Relaxed structures from a DFT study of interstitial O near the interface of HfSiO4 on Si(001)

They can include metastable forms and reference structures, such as a clean host or a free molecule. Learned potentials proposed many of the starting structures, and made any amorphous part.

A periodic cell (H4Hf19O89Si123), relaxed in r2SCAN:
235
Lattice="10.8885 0 0 0 10.8885 0 -1.2979 0.0441 32.6726" pbc="T T T"
O 3.476 6.825 0.019
O 9.245 1.473 0.097
O 1.158 3.936 0.061
Si 10.546 0.567 0.442
Si 0.24 5.249 0.446
Si 4.722 5.785 0.415
Si 5.611 10.25 0.451
Si 8.096 2.524 0.601
Si 2.25 2.89 0.734
Si 2.487 7.979 0.715
Si 7.304 8.558 0.669
O 10.079 9.952 0.811
Si 6.486 1.242 1.745
Si 9.291 4.211 1.716
Si 6.321 6.821 1.822
Si 3.811 9.544 1.848
Si 3.806 4.147 1.876
Si 9.064 9.352 1.962
Si 1.022 1.463 2.067
Si 1.072 6.742 2.062
Si 5.158 2.673 3.122
Si 7.821 5.469 3.09
Si 2.41 10.874 3.22
Si 7.862 0.029 3.256
Si 10.535 2.874 3.286
Si 10.496 8.078 3.308
Si 5.066 8.16 3.294
Si 2.479 5.43 3.368
Si 6.516 4.062 4.498
Si 3.768 1.371 4.556
Si 9.203 1.429 4.599
Si 9.123 6.747 4.622
Si 1.028 9.507 4.57
Si 6.487 9.53 4.601
Si 1.051 4.107 4.68
Si 3.779 6.824 4.705
Si 5.119 0.016 5.941
Si 10.582 0.03 5.918
Si 5.183 5.423 5.939
Si 2.416 2.704 5.968
Si 7.843 2.755 5.954
Si 10.54 5.453 5.992
Si 2.38 8.191 5.991
Si 7.824 8.161 5.973
Si 1.05 1.351 7.332
Si 6.483 1.381 7.297
Si 3.788 4.088 7.294
Si 1.013 6.83 7.327
Si 9.218 9.548 7.279
Si 3.763 9.552 7.332
Si 9.204 4.085 7.352
Si 6.493 6.792 7.35
Si 2.411 5.459 8.637
Si 7.85 10.897 8.638
Si 2.41 0.012 8.709
Si -0.312 2.721 8.692
Si 5.142 2.743 8.662
Si 7.863 5.452 8.72
Si -0.326 8.202 8.669
Si 5.119 8.171 8.69
Si 3.799 1.395 10.028
Si 9.186 1.356 10.027
Si 1.077 4.105 10.019
Si 3.74 6.809 10.04
Si 9.225 6.846 10.046
Si 6.513 9.54 10.03
Si 6.481 4.086 10.062
Si 1.04 9.523 10.053
Si 5.161 0.033 11.379
Si 7.825 2.696 11.413
Si 2.471 2.777 11.38
Si -0.277 5.485 11.367
Si 5.116 5.467 11.402
Si 2.395 8.162 11.426
Si 7.862 8.187 11.419
Si -0.34 10.887 11.374
Si 1.081 1.376 12.623
Si 9.223 4.112 12.656
Si 3.808 9.553 12.712
Si 6.467 1.352 12.841
Si 3.808 4.12 12.822
Si 1.046 6.802 12.82
Si 6.472 6.827 12.761
Si 9.211 9.553 12.797
Si -0.248 2.757 13.92
Si 2.421 0.04 13.996
Si 7.835 5.4 14.039
Si 5.151 8.246 14.134
Si 5.136 2.747 14.234
Si 2.451 5.477 14.198
Si -0.34 8.173 14.162
Si 7.832 10.865 14.204
Si 9.301 1.452 15.286
Si 1.038 4.038 15.409
Si 9.072 6.822 15.428
Si 1.134 9.566 15.397
Si 3.652 1.38 15.493
Si 3.842 6.874 15.543
Si 6.586 4.077 15.573
Si 6.508 9.495 15.677
Si -0.144 0.2 16.6
Si -0.509 5.306 16.579
Si 5.609 5.88 16.711
Si 8.346 2.973 16.787
Si 2.727 8.533 16.812
Si 4.888 10.797 16.811
Si 2.002 2.448 16.873
Si 7.309 7.547 16.884
O 9.349 4.207 17.245
O 0.887 1.28 17.359
O 3.84 9.648 17.515
H 9.963 10.346 17.618
O 0.319 6.184 17.664
O 5.355 0.829 18.092
O 8.196 2.044 18.09
H 5.232 5.526 18.101
O 2.068 8.213 18.275
O 2.376 2.987 18.352
O 7.624 7.545 18.495
Hf 0.585 7.168 19.305
O 3.157 0.654 19.609
Si 4.789 1.01 19.592
O -0.301 0.461 19.822
O 9.92 8.573 19.756
Hf 8.848 1.73 19.939
Hf 3.198 9.425 19.877
Hf 1.524 2.111 19.97
O 9.814 5.894 19.999
O -0.109 3.275 20.135
O 4.16 7.741 20.067
O 5.1 2.455 20.219
O 4.347 5.054 20.238
O 7.524 0.391 20.283
O 1.955 6.255 20.312
O 1.277 9.221 20.338
O 8.327 3.645 20.433
Hf 8.247 7.302 20.356
Si -0.223 9.852 20.493
O 5.213 10.547 20.454
Si 9.715 4.397 20.711
Si 3.527 6.378 20.718
Si 4.255 3.628 20.999
O 2.713 3.181 21.08
O 7.611 9.001 21.265
Si 6.632 10.376 21.426
O 7.056 6.239 21.647
O 1.401 0.963 21.868
O 3.188 9.777 22.033
O 9.346 1.674 22.084
O -0.621 9.918 22.054
O 9.96 4.741 22.286
O 3.642 6.582 22.297
O 9.308 7.374 22.338
O 4.915 3.892 22.492
O 6.921 0.592 22.631
O 5.75 9.262 22.595
Si 2.683 0.311 22.694
O 3.85 1.367 22.919
Si 8.032 1.687 23.1
Si 9.673 6.048 23.212
Hf 7.363 8.022 23.191
Hf -0.17 0.408 23.296
O 7.36 3.133 23.347
Hf 6.567 5.055 23.319
Hf 4.148 8.203 23.306
O 5.752 6.984 23.891
O 8.263 5.92 24.049
O 2.091 8.009 23.982
O 1.864 10.909 24.075
Hf 4.596 2.698 24.195
O 0.062 6.192 24.168
O 8.917 1.011 24.328
O 7.85 9.167 24.653
Si 1.366 6.833 24.854
O -0.221 10.03 24.932
O 5.733 1.341 25.002
O 5.65 4.405 25.159
O 2.479 5.688 25.174
O 3.989 9.208 25.154
O 3.04 3.138 25.332
Hf 1.783 9.443 25.686
Hf 8.884 10.348 25.777
Si 2.566 4.43 26.192
O 1.001 7.692 26.178
Si 5.958 1.127 26.568
Si 4.559 9.282 26.678
O 7.496 0.725 26.923
O -1.003 1.241 26.884
O 1.106 4.342 26.921
O 5.124 10.737 27.034
O 5.68 8.174 27.054
O 1.305 10.731 27.107
Hf 5.749 4.452 27.207
O 5.653 2.525 27.284
O 3.63 4.664 27.427
O 9.01 9.201 27.384
O 3.192 9.136 27.518
Si 0.282 0.841 27.722
O 7.667 4.746 27.743
O 1.204 2.07 28.327
Si 5.838 7.699 28.624
Hf 8.491 1.147 28.658
O 5.225 6.192 28.668
Hf 0.647 4.134 28.767
O 9.618 3.233 28.877
Si 8.527 8.93 28.893
O 3.672 0.909 28.979
Si 8.691 4.627 28.991
O 7.423 7.733 28.998
O -0.494 0.304 29.066
O -0.878 5.638 29.072
Si 2.416 1.734 29.47
O 5.293 3.848 29.519
O 7.944 10.319 29.478
O 1.661 5.747 29.631
O 4.957 8.643 29.573
O 7.219 2.106 29.747
Hf 3.719 5.089 29.686
Hf 3.39 9.85 29.651
O -1.023 8.537 29.793
O 2.468 3.334 29.854
O 1.684 8.774 29.94
O 7.768 4.568 30.335
O 1.727 0.619 30.444
Si 6.584 3.42 30.405
Hf 0.239 7.057 30.413
Hf 0.256 10.155 30.66
O 3.946 5.422 31.589
O 3.889 10.3 31.56
O -0.902 6.146 31.731
O -0.762 0.478 31.785
O 6.109 3.208 31.93
H 6.52 8.223 31.995
O 0.358 8.561 32.067
H 1.622 2.201 32.307

A periodic cell (H4Hf19O89Si123, charge -1, net moment 1 μB), relaxed in r2SCAN:
235
Lattice="10.8885 0 0 0 10.8885 0 -1.2979 0.0441 32.6726" pbc="T T T"
O 1.217 3.945 0.088
O 3.585 6.821 0.086
O 9.304 1.451 0.172
Si 7.162 8.428 0.379
Si 5.577 10.233 0.416
Si 0.256 5.228 0.481
Si 4.793 5.752 0.477
Si 8.129 2.493 0.652
Si 2.54 7.93 0.739
O 8.737 8.796 0.656
Si 10.477 0.455 0.757
Si 2.31 2.907 0.77
Si 6.5 1.2 1.753
Si 9.332 4.188 1.757
Si 3.859 4.139 1.932
Si 6.385 6.828 1.866
Si 3.827 9.535 1.871
Si 9.41 9.63 1.92
Si 1.114 1.491 2.123
Si 1.119 6.72 2.088
Si 7.9 5.494 3.12
Si 5.222 2.665 3.156
Si 2.486 0.004 3.273
Si 10.582 2.868 3.334
Si 5.098 8.154 3.318
Si 10.628 8.172 3.301
Si 7.869 10.847 3.252
Si 2.519 5.419 3.411
Si 6.581 4.074 4.519
Si 3.837 1.386 4.609
Si 9.23 1.389 4.597
Si 9.207 6.823 4.598
Si 1.125 9.532 4.64
Si 6.508 9.517 4.641
Si 1.088 4.111 4.729
Si 3.82 6.821 4.739
Si 10.623 0.031 5.946
Si 5.169 0.02 5.986
Si 2.46 2.708 6.006
Si 7.894 2.745 5.963
Si 5.231 5.419 5.962
Si 10.585 5.495 5.998
Si 2.446 8.192 6.046
Si 7.874 8.165 5.993
Si 6.533 1.389 7.33
Si 3.835 4.092 7.327
Si 9.26 9.551 7.31
Si 1.087 1.356 7.363
Si 9.251 4.1 7.352
Si 1.058 6.839 7.365
Si 6.542 6.79 7.371
Si 3.816 9.56 7.381
Si 2.444 0.014 8.736
Si 7.895 0.013 8.663
Si -0.272 2.738 8.704
Si 5.184 2.745 8.687
Si 7.904 5.445 8.734
Si 2.454 5.463 8.661
Si -0.288 8.206 8.696
Si 5.171 8.171 8.715
Si 9.226 1.369 10.046
Si 1.115 4.111 10.042
Si 3.835 1.398 10.052
Si 6.52 4.089 10.087
Si 3.781 6.813 10.063
Si 9.258 6.845 10.066
Si 1.073 9.527 10.081
Si 6.556 9.543 10.056
Si 5.193 0.031 11.392
Si 7.859 2.697 11.428
Si 2.502 2.778 11.393
Si -0.244 5.486 11.379
Si 5.15 5.47 11.417
Si 2.429 8.163 11.441
Si 7.895 8.185 11.436
Si -0.309 10.894 11.388
Si 1.111 1.378 12.639
Si 9.254 4.115 12.67
Si 3.837 9.556 12.728
Si 3.837 4.12 12.835
Si 1.075 6.804 12.835
Si 6.499 6.831 12.779
Si 9.24 9.556 12.812
Si 6.495 1.351 12.856
Si -0.222 2.756 13.921
Si 2.446 0.04 13.999
Si 7.86 5.4 14.037
Si 5.174 8.249 14.14
Si 5.158 2.741 14.24
Si 2.475 5.474 14.202
Si -0.314 8.174 14.17
Si 7.856 10.862 14.215
Si 9.327 1.453 15.292
Si 1.059 4.035 15.413
Si 9.089 6.821 15.432
Si 1.157 9.573 15.407
Si 3.665 1.378 15.505
Si 3.862 6.875 15.546
Si 6.611 4.073 15.569
Si 6.524 9.493 15.69
Si -0.121 0.206 16.609
Si -0.498 5.295 16.572
Si 5.629 5.873 16.703
Si 8.36 2.97 16.781
Si 2.74 8.526 16.812
Si 4.896 10.791 16.821
Si 2.016 2.451 16.88
Si 7.321 7.541 16.878
O 9.369 4.197 17.254
O 0.902 1.284 17.403
O 3.846 9.642 17.545
H 9.986 10.343 17.622
O 0.318 6.171 17.676
O 5.346 0.827 18.112
O 8.189 2.05 18.095
H 5.253 5.517 18.095
O 2.079 8.198 18.285
O 2.379 2.997 18.366
O 7.617 7.541 18.502
Hf 0.566 7.171 19.298
O 3.132 0.65 19.62
Si 4.764 1.007 19.602
O -0.338 0.461 19.836
O 9.896 8.567 19.772
Hf 8.815 1.734 19.943
Hf 1.492 2.097 19.945
Hf 3.179 9.417 19.854
O 9.79 5.893 20.008
O -0.14 3.266 20.14
O 4.13 7.739 20.131
O 5.069 2.452 20.236
O 7.491 0.396 20.301
O 4.301 5.052 20.261
O 1.912 6.258 20.336
O 1.256 9.237 20.323
O 8.299 3.646 20.449
Hf 8.224 7.299 20.357
Si -0.247 9.852 20.501
O 5.182 10.542 20.468
Si 9.692 4.395 20.716
Si 3.481 6.37 20.753
Si 4.208 3.619 21.007
O 2.67 3.164 21.082
O 7.579 8.996 21.272
Si 6.6 10.371 21.435
O 7.023 6.23 21.659
O 1.356 0.956 21.883
O 3.145 9.77 22.05
O 9.31 1.669 22.108
O -0.643 9.907 22.065
O 9.935 4.736 22.293
O 3.578 6.558 22.338
O 9.269 7.367 22.357
O 4.868 3.885 22.503
O 5.716 9.253 22.603
Si 2.636 0.302 22.707
O 6.887 0.579 22.651
O 3.801 1.363 22.927
Si 7.993 1.679 23.118
Si 9.634 6.037 23.222
Hf 7.32 8.012 23.193
Hf -0.21 0.406 23.304
Hf 6.523 5.052 23.321
Hf 4.097 8.207 23.303
O 7.311 3.122 23.365
O 5.71 6.974 23.892
O 2.047 8.008 24.019
O 8.224 5.897 24.058
O 1.822 10.91 24.099
Hf 4.536 2.695 24.2
O 0.02 6.18 24.184
O 8.872 1.004 24.351
O 7.817 9.143 24.668
Si 1.314 6.831 24.88
O 5.648 1.325 25.019
O -0.264 10.037 24.956
O 3.956 9.223 25.138
O 5.593 4.392 25.177
O 2.421 5.687 25.221
O 2.976 3.132 25.336
Hf 1.715 9.446 25.72
Hf 8.835 10.334 25.797
Si 2.502 4.411 26.216
O 0.924 7.694 26.195
Si 5.882 1.107 26.58
Si 4.503 9.268 26.666
O 7.419 0.696 26.919
O 1.041 4.308 26.939
O 9.805 1.192 26.951
O 5.615 8.148 27.037
O 5.046 10.724 27.068
Hf 5.677 4.429 27.218
O 1.17 10.638 27.225
O 5.592 2.5 27.314
O 8.955 9.198 27.419
O 3.564 4.624 27.455
O 3.121 9.114 27.482
O 7.595 4.733 27.742
Si 0.179 0.791 27.823
O 1.103 2.04 28.38
Si 5.765 7.67 28.607
Hf 8.382 1.113 28.678
O 5.154 6.163 28.671
Hf 0.574 4.119 28.785
O 9.544 3.228 28.885
Si 8.444 8.911 28.918
O 3.522 0.88 29.017
Si 8.62 4.618 28.99
O 7.347 7.704 28.992
O -0.95 5.632 29.061
O -0.618 0.324 29.192
Si 2.292 1.718 29.549
O 4.868 8.627 29.527
O 7.813 10.288 29.48
O 5.229 3.82 29.572
Hf 3.3 9.817 29.636
Hf 3.66 5.057 29.733
O 1.597 5.732 29.655
O 7.156 2.094 29.785
O -1.123 8.525 29.843
O 2.382 3.324 29.889
O 1.584 8.783 29.909
O 7.703 4.571 30.336
Si 6.535 3.413 30.448
Hf 0.155 7.031 30.415
O 1.569 0.668 30.56
Hf 0.176 10.112 30.745
O 3.774 10.29 31.535
O 3.951 5.371 31.624
O -0.946 6.093 31.739
H 5.812 7.916 31.681
O 6.13 3.185 31.985
O 0.4 8.432 32.064
O -0.946 10.87 32.103
H 1.685 2.218 32.348

A periodic cell (H4Hf19O89Si123, charge -2), relaxed in r2SCAN:
235
Lattice="10.8885 0 0 0 10.8885 0 -1.2979 0.0441 32.6726" pbc="T T T"
O 9.264 1.386 0.148
O 1.187 3.923 0.131
O 3.559 6.805 0.169
Si 5.573 10.21 0.402
Si 0.22 5.216 0.453
Si 4.791 5.766 0.464
Si 8.114 2.465 0.612
Si 7.41 8.652 0.646
Si 2.469 7.922 0.709
Si 10.357 0.318 0.771
Si 2.256 2.88 0.822
Si 6.453 1.221 1.738
Si 9.306 4.161 1.74
Si 6.426 6.872 1.808
Si 3.783 9.527 1.834
Si 9.136 9.577 1.943
Si 3.819 4.159 1.954
Si 1.001 1.436 2.125
Si 1.057 6.721 2.077
Si 7.864 5.478 3.093
Si 5.18 2.674 3.153
Si 10.522 8.168 3.245
Si 2.443 10.884 3.247
Si 7.795 0.032 3.305
Si 10.54 2.868 3.34
Si 5.079 8.161 3.273
Si 2.465 5.44 3.412
Si 6.539 4.081 4.508
Si 3.789 1.38 4.588
Si 9.183 1.425 4.622
Si 9.161 6.809 4.582
Si 1.054 9.522 4.583
Si 6.449 9.531 4.636
Si 1.051 4.115 4.721
Si 3.794 6.837 4.708
Si 10.584 0.032 5.927
Si 5.191 5.43 5.946
Si 5.114 0.024 5.984
Si 2.423 2.708 5.993
Si 7.848 2.772 5.977
Si 10.547 5.498 5.991
Si 2.398 8.202 6.004
Si 7.829 8.167 5.97
Si 1.051 1.354 7.346
Si 6.492 1.392 7.32
Si 3.8 4.094 7.309
Si 1.03 6.843 7.342
Si 9.223 9.55 7.288
Si 9.214 4.114 7.354
Si 6.503 6.797 7.357
Si 3.76 9.561 7.364
Si 2.405 0.019 8.734
Si 7.863 0.015 8.651
Si -0.305 2.739 8.696
Si 5.147 2.749 8.682
Si 2.422 5.466 8.65
Si 7.867 5.46 8.734
Si -0.317 8.209 8.682
Si 5.13 8.177 8.702
Si 3.803 1.4 10.046
Si 9.198 1.367 10.036
Si 1.088 4.111 10.031
Si 6.524 9.546 10.042
Si 6.49 4.091 10.078
Si 3.752 6.813 10.053
Si 9.234 6.851 10.058
Si 1.041 9.528 10.074
Si 5.169 0.036 11.391
Si 7.834 2.699 11.427
Si 2.476 2.782 11.397
Si -0.269 5.486 11.379
Si 5.124 5.471 11.417
Si 2.403 8.165 11.439
Si 7.871 8.19 11.432
Si -0.335 10.897 11.391
Si 1.087 1.381 12.642
Si 9.232 4.113 12.671
Si 3.819 9.553 12.724
Si 3.817 4.121 12.836
Si 1.054 6.802 12.832
Si 6.484 6.827 12.773
Si 9.217 9.558 12.811
Si 6.476 1.352 12.854
Si -0.246 2.757 13.942
Si 2.433 0.042 14.004
Si 7.844 5.399 14.055
Si 5.163 8.243 14.145
Si 5.148 2.749 14.246
Si 2.457 5.475 14.21
Si -0.335 8.172 14.171
Si 7.839 10.864 14.221
Si 9.303 1.449 15.311
Si 1.046 4.037 15.425
Si 9.079 6.821 15.444
Si 1.144 9.563 15.396
Si 3.668 1.378 15.501
Si 3.852 6.87 15.549
Si 6.599 4.071 15.592
Si 6.521 9.485 15.691
Si -0.132 0.19 16.606
Si -0.499 5.308 16.598
Si 5.615 5.875 16.722
Si 8.355 2.965 16.825
Si 2.733 8.528 16.812
Si 4.903 10.79 16.816
Si 2.017 2.442 16.88
Si 7.32 7.537 16.914
O 0.905 1.27 17.349
O 9.357 4.209 17.255
O 3.848 9.642 17.496
H 9.983 10.326 17.621
O 0.321 6.19 17.677
O 5.386 0.807 18.096
O 8.209 2.055 18.135
H 5.229 5.513 18.106
O 2.394 2.986 18.348
O 2.064 8.204 18.259
O 7.633 7.523 18.517
Hf 0.591 7.175 19.328
O 3.186 0.647 19.592
Si 4.818 1 19.601
O -0.321 0.456 19.807
O 9.919 8.567 19.76
Hf 3.217 9.416 19.886
Hf 8.86 1.731 20.005
Hf 1.546 2.118 19.996
O 9.842 5.894 20.029
O 4.188 7.728 19.991
O 5.124 2.457 20.2
O -0.076 3.285 20.174
O 4.379 5.053 20.237
O 7.531 0.398 20.324
O 1.986 6.265 20.305
O 1.277 9.221 20.308
Hf 8.245 7.283 20.406
O 8.361 3.657 20.48
Si -0.225 9.852 20.492
O 5.239 10.55 20.473
Si 3.566 6.389 20.701
Si 9.749 4.405 20.761
Si 4.294 3.629 21.004
O 2.746 3.195 21.076
O 7.615 8.993 21.283
Si 6.648 10.375 21.478
O 7.065 6.213 21.665
O 1.422 0.945 21.79
O 3.215 9.738 21.974
O -0.616 9.908 22.048
O 9.368 1.661 22.118
O -0.877 4.76 22.331
O 3.684 6.624 22.27
O 9.316 7.369 22.348
O 4.953 3.868 22.493
Si 2.698 0.284 22.611
O 5.76 9.27 22.617
O 6.966 0.587 22.683
O 3.856 1.341 22.864
Si 8.085 1.669 23.18
Hf 7.378 8.017 23.23
Hf -0.157 0.355 23.348
Si 9.694 6.067 23.255
O 7.428 3.131 23.404
Hf 6.579 5.017 23.388
Hf 4.18 8.204 23.362
O 5.758 6.979 23.926
O 1.856 10.812 23.936
O 8.272 5.928 24.07
O 2.165 7.986 24.061
Hf 4.534 2.674 24.207
O 0.058 6.269 24.223
O 8.995 1.002 24.392
O 7.875 9.202 24.616
O -0.211 9.983 24.947
O 5.652 1.328 25.022
Si 1.355 6.883 24.966
O 5.584 4.374 25.147
O 4.043 9.315 25.145
O 2.954 3.137 25.265
O 2.381 5.675 25.32
Hf 1.829 9.546 25.678
Hf 8.918 10.253 25.919
Si 2.449 4.337 26.236
O 0.991 7.801 26.235
O 1.591 0.488 26.449
Si 6.023 1.112 26.572
Si 4.555 9.341 26.699
O 7.58 0.754 26.811
O 0.994 4.152 26.939
O 5.567 8.13 27.055
O 5.197 10.742 27.12
Hf 5.635 4.424 27.246
O -0.896 0.666 27.29
O 5.692 2.503 27.297
O 8.889 8.825 27.275
O 3.12 9.243 27.445
O 3.508 4.504 27.475
Si 0.652 0.586 27.728
O 7.529 4.838 27.691
O 1.039 1.946 28.607
O 5.045 6.125 28.637
Si 5.685 7.626 28.627
O 9.444 3.233 28.705
O 0.992 10.265 28.72
Hf 8.484 1.096 28.816
Hf 0.509 4.009 28.796
Si 8.404 8.761 28.812
Si 8.573 4.636 28.913
O -0.975 5.595 29.035
O 7.263 7.595 29.033
O 3.435 0.827 29.164
O 7.756 10.169 29.201
O 4.755 8.566 29.522
O 5.197 3.803 29.552
O 1.545 5.629 29.613
Hf 3.123 9.718 29.623
Hf 3.574 4.996 29.736
Si 2.236 1.649 29.79
O 7.08 2.016 29.818
O -1.152 8.48 29.773
O -0.99 0.703 30.015
O 2.353 3.28 30.032
O 1.663 8.431 30.145
O 7.674 4.521 30.271
Si 6.506 3.367 30.412
Hf 0.147 7.026 30.382
Hf 0.121 10.153 30.715
O 1.601 0.667 30.918
O 3.826 10.167 31.544
O 3.922 5.368 31.627
O -1.016 6.041 31.721
O 6.12 3.202 31.979
H 6.572 8.281 31.966
O 0.277 8.342 32.087
O -0.891 10.558 32.384
H 1.692 2.197 32.451

A periodic cell (H4Hf19O89Si123, charge -2), relaxed in r2SCAN:
235
Lattice="10.8885 0 0 0 10.8885 0 -1.2979 0.0441 32.6726" pbc="T T T"
O 1.212 3.944 0.098
O 3.569 6.816 0.079
O 9.301 1.453 0.175
Si 7.154 8.427 0.397
Si 5.572 10.233 0.431
Si 0.25 5.226 0.499
Si 4.78 5.753 0.489
Si 8.124 2.491 0.663
O 8.729 8.796 0.668
Si 10.471 0.455 0.768
Si 2.302 2.907 0.788
Si 2.533 7.927 0.751
Si 6.496 1.2 1.766
Si 9.324 4.188 1.771
Si 3.852 4.141 1.947
Si 6.373 6.826 1.88
Si 3.821 9.532 1.883
Si 9.403 9.633 1.933
Si 1.106 1.489 2.138
Si 1.111 6.72 2.103
Si 7.893 5.494 3.131
Si 5.217 2.665 3.167
Si 10.575 2.869 3.346
Si 5.089 8.152 3.332
Si 10.62 8.177 3.312
Si 7.864 10.847 3.264
Si 2.482 10.891 3.284
Si 2.514 5.421 3.424
Si 6.575 4.076 4.532
Si 3.832 1.385 4.62
Si 9.223 1.391 4.611
Si 9.201 6.825 4.61
Si 1.082 4.113 4.742
Si 1.118 9.533 4.652
Si 6.501 9.518 4.654
Si 3.813 6.822 4.758
Si 5.163 0.022 5.993
Si 10.617 0.033 5.952
Si 2.456 2.707 6.012
Si 7.888 2.75 5.972
Si 5.226 5.418 5.969
Si 10.578 5.499 6.003
Si 7.869 8.165 6
Si 2.44 8.194 6.054
Si 6.528 1.39 7.337
Si 3.83 4.091 7.335
Si 9.255 9.553 7.316
Si 1.082 1.357 7.37
Si 9.247 4.104 7.36
Si 1.051 6.84 7.373
Si 6.537 6.789 7.379
Si 3.81 9.563 7.39
Si 2.439 0.017 8.738
Si 7.891 0.014 8.664
Si -0.277 2.74 8.704
Si 5.179 2.746 8.69
Si 7.901 5.447 8.737
Si 2.449 5.463 8.659
Si -0.294 8.208 8.698
Si 5.164 8.172 8.715
Si 9.222 1.371 10.046
Si 1.11 4.114 10.044
Si 3.831 1.399 10.055
Si 6.516 4.091 10.089
Si 3.775 6.813 10.064
Si 9.253 6.849 10.071
Si 1.069 9.528 10.083
Si 6.55 9.544 10.058
Si 5.189 0.031 11.389
Si 7.855 2.699 11.425
Si 2.497 2.78 11.389
Si -0.249 5.488 11.375
Si 5.147 5.473 11.413
Si 2.425 8.164 11.437
Si 7.889 8.188 11.434
Si -0.313 10.896 11.383
Si 1.108 1.378 12.634
Si 9.251 4.117 12.667
Si 3.832 9.557 12.726
Si 3.834 4.121 12.83
Si 1.071 6.806 12.833
Si 6.495 6.834 12.779
Si 9.236 9.56 12.81
Si 6.492 1.351 12.854
Si -0.224 2.758 13.906
Si 2.44 0.041 13.986
Si 7.858 5.401 14.023
Si 5.171 8.253 14.128
Si 5.154 2.741 14.23
Si 2.473 5.477 14.19
Si -0.318 8.179 14.163
Si 7.853 10.863 14.21
Si 9.327 1.46 15.283
Si 1.057 4.034 15.398
Si 9.085 6.822 15.422
Si 1.153 9.582 15.401
Si 3.657 1.378 15.494
Si 3.86 6.88 15.532
Si 6.611 4.073 15.555
Si 6.52 9.489 15.682
Si -0.503 5.291 16.548
Si -0.12 0.217 16.6
Si 5.626 5.873 16.682
Si 8.356 2.975 16.763
Si 2.738 8.527 16.788
Si 4.892 10.792 16.804
Si 2.014 2.455 16.862
Si 7.316 7.538 16.858
O 9.368 4.196 17.247
O 0.898 1.294 17.416
O 3.839 9.645 17.546
H 9.984 10.352 17.612
O 0.313 6.161 17.667
O 5.341 0.828 18.102
O 8.18 2.062 18.088
H 5.246 5.515 18.073
O 2.086 8.188 18.27
O 2.383 3.004 18.352
O 7.612 7.541 18.492
Hf 0.564 7.17 19.273
O 3.128 0.65 19.614
Si 4.76 1.008 19.589
O -0.345 0.465 19.828
O 9.896 8.566 19.762
Hf 3.176 9.414 19.809
Hf 8.809 1.741 19.924
Hf 1.485 2.092 19.907
O 9.784 5.894 20
O -0.148 3.264 20.127
O 4.122 7.74 20.138
O 5.064 2.451 20.232
O 7.491 0.398 20.293
O 4.29 5.053 20.26
O 1.901 6.259 20.33
Hf 8.221 7.301 20.337
O 1.258 9.25 20.3
O 8.293 3.649 20.45
Si -0.247 9.854 20.485
O 5.18 10.543 20.456
Si 9.689 4.396 20.705
Si 3.468 6.37 20.75
Si 4.194 3.616 20.997
O 2.659 3.155 21.064
O 7.575 8.996 21.26
Si 6.597 10.372 21.421
O 7.019 6.231 21.651
O 1.347 0.957 21.875
O 3.142 9.771 22.041
O 9.306 1.668 22.103
O -0.642 9.903 22.051
O 9.936 4.737 22.284
O 3.564 6.555 22.337
O 9.263 7.369 22.353
O 4.856 3.884 22.496
O 6.882 0.576 22.642
O 5.713 9.253 22.593
Si 2.629 0.302 22.694
O 3.792 1.364 22.926
Si 7.986 1.678 23.109
Si 9.628 6.036 23.213
Hf 7.313 8.013 23.179
Hf -0.216 0.405 23.289
Hf 6.513 5.056 23.307
Hf 4.085 8.213 23.284
O 7.296 3.117 23.358
O 5.703 6.973 23.877
O 8.218 5.888 24.049
O 2.038 8.008 24.013
O 1.816 10.908 24.089
Hf 4.535 2.694 24.193
O 0.012 6.179 24.179
O 8.863 1.002 24.346
O 7.815 9.136 24.663
Si 1.305 6.833 24.875
O -0.27 10.038 24.947
O 5.644 1.321 25.015
O 3.953 9.218 25.13
O 5.59 4.392 25.175
O 2.41 5.688 25.221
O 2.975 3.136 25.33
Hf 1.711 9.448 25.711
Hf 8.831 10.332 25.788
Si 2.499 4.411 26.214
O 0.914 7.697 26.188
Si 5.877 1.103 26.577
Si 4.494 9.263 26.661
O 7.414 0.694 26.917
O 1.04 4.304 26.942
O 9.8 1.191 26.952
O 5.606 8.141 27.033
O 5.043 10.718 27.063
Hf 5.672 4.426 27.216
O 1.167 10.644 27.212
O 5.582 2.496 27.31
O 8.954 9.199 27.416
O 3.562 4.625 27.451
O 3.112 9.113 27.474
O 7.591 4.726 27.742
Si 0.175 0.789 27.823
O 1.097 2.037 28.384
Si 5.761 7.668 28.604
Hf 8.379 1.107 28.677
O 5.152 6.161 28.673
Hf 0.571 4.118 28.789
O 9.542 3.222 28.886
Si 8.446 8.907 28.915
O 3.516 0.879 29.02
Si 8.617 4.612 28.991
O 7.345 7.702 28.983
O -0.954 5.625 29.064
O -0.62 0.315 29.19
O 4.867 8.628 29.522
O 7.81 10.282 29.477
Si 2.286 1.715 29.554
O 5.225 3.816 29.574
Hf 3.658 5.056 29.744
O 1.593 5.73 29.658
Hf 3.299 9.817 29.652
O 7.15 2.091 29.777
O -1.124 8.519 29.844
O 2.378 3.322 29.889
O 1.584 8.786 29.916
O 7.699 4.565 30.336
Hf 0.153 7.028 30.434
Si 6.53 3.407 30.451
O 1.564 0.668 30.566
Hf 0.17 10.111 30.757
O 3.774 10.288 31.542
O 3.942 5.37 31.63
O -0.948 6.087 31.747
H 5.803 7.918 31.696
O 6.128 3.176 31.986
O 0.392 8.433 32.07
O -0.955 10.873 32.105
H 1.679 2.223 32.362
